Calculated properties

| Formula | Space group | Case | Method | Density of states within about 0.4 eV of the Fermi level [states/eV per atom] |
|---|---|---|---|---|
| Rh₂₅Zr₂ | Immm | close pair | DFT-HSE06 | 0.847 |